Computed values

NaLuTe2 (R-3m) | MS0 | mean electron effective mass 0.44 m_e
LiBaSeH (P4/nmm) | DFT-LDA | mean electron effective mass 0.38 m_e
Cd₄SSe₂Te (I4̄2m) | HISS+SOC | mean electron effective mass 0.13 m_e
BAl₃P₂As₂ (Pmm2) | r2SCAN meta-GGA | mean electron effective mass 0.35 m_e
AlIn₄PAs₄ (Imm2) | r2SCAN+D4 | mean electron effective mass 0.05 m_e
Ta₄SrBaO₁₂ (P2/m) | DFT (PBEsol) | mean electron effective mass 0.96 m_e
Mo₂InKO₈ (P3̄m1) | rev-vdW-DF2+U (remark: doubtful) | mean electron effective mass 2.96 m_e
BiAu₃Na₂KSb (R3m) | r2SCAN meta-GGA (remark: doubtful: the gap is so narrow that the bands may be inverted) | mean electron effective mass 0.17 m_e
ZnSrO₂ (R3̄m) | DFT (PBEsol) | mean electron effective mass 0.27 m_e
BaHSI (P6₃mc) | r2SCAN+D3(BJ)-ATM | mean electron effective mass 0.74 m_e
Ba₃As₆N₈O₆ (P3̄) | DFT-LDA | mean electron effective mass 0.40 m_e
Ag2AuTlTiS4 (P-42m) | vdW-DF-cx | mean electron effective mass 0.99 m_e
Al₃GaTlAs₅ (Imm2) | r2SCAN+rVV10 | mean electron effective mass 0.08 m_e
Tl₂MgCl₄ (C2/m) | DFT (PBEsol) | mean electron effective mass 0.80 m_e
Mg2GeSiN4 (I-4) | r2SCAN meta-GGA | mean electron effective mass 0.35 m_e
CsIF₆ (R3̄) | DFT-LDA | mean electron effective mass 2.29 m_e
Lu₂C₃N₆ (C2/m) | DFT-LDA | mean electron effective mass 0.72 m_e
RhGaF₆ (R3̄) | DFT (PBEsol) | mean electron effective mass 2.78 m_e
Cs2Na2OIBr (I4mm) | r2SCAN meta-GGA | mean electron effective mass 0.35 m_e
ThCa₂TeS₃ (Amm2) | DFT (PBEsol) | mean electron effective mass 0.48 m_e
LiRbGeF₆ (P312) | DFT (PBEsol) | mean electron effective mass 0.70 m_e
RbLiCaTe2 (I-4m2) | optPBE-vdW | mean electron effective mass 0.61 m_e
SnCdLi₂Br₆ (R3) | DFT (PBEsol) (remark: doubtful) | mean electron effective mass 1.10 m_e
Al₄GaInP₂As₄ (Cm) | HSE06 hybrid DFT (remark: doubtful) | mean electron effective mass 0.32 m_e
MnHfBr6 (R-3) | HSE06 hybrid DFT | mean electron effective mass 1.03 m_e
VAlO₄ (Cmcm) | DFT (PBEsol) (remark: doubtful) | mean electron effective mass 2.26 m_e
LuScCs₂S₄ (P3̄m1) | r2SCAN meta-GGA | mean electron effective mass 0.63 m_e
LiZrIrPb (F-43m) | vdW-DF-cx | mean electron effective mass 1.17 m_e
Ba4Ag2AsP (P2/m) | DFT (PBEsol) (remark: doubtful) | mean electron effective mass 0.28 m_e
Zn₂Cd₂Se₃Te (R3m) | DFT (PBEsol) | mean electron effective mass 0.06 m_e
Sr₃AsClBr₂ (P4/mmm) | LAK | mean electron effective mass 0.42 m_e
Li2MgCl4 (Cmmm) | BLYP | mean electron effective mass 0.41 m_e